## LiZnSb (#216), silicon-for-antimony substitution, 1/8 substitution
PBEsol results
remark: doubtful
total spin moment per cell: 0.220 Bohr magnetons
largest local magnetic moment (spin contribution): 0.011 Bohr magnetons

## ordered W0.25Mo0.75O3 (#6), nitrogen-for-oxygen substitution (site 10 of 12), with 8.33% nitrogen
HSEsol results
total spin moment per cell: 1 Bohr magnetons
largest local magnetic moment (spin contribution): 0.714 Bohr magnetons

## Ti2N2ClBr (#25), sulfur-for-bromine substitution, 1/4 substitution
PBE+D3(BJ) results
remark: doubtful
total spin moment per cell: 0.389 Bohr magnetons
largest local magnetic moment (spin contribution): 0.148 Bohr magnetons

## Ga2AlP3 (#156), neutral gallium interstitial, 36-atom supercell
PBEsol results
remark: doubtful
total spin moment per cell: 0.065 Bohr magnetons
largest local magnetic moment (spin contribution): 0.003 Bohr magnetons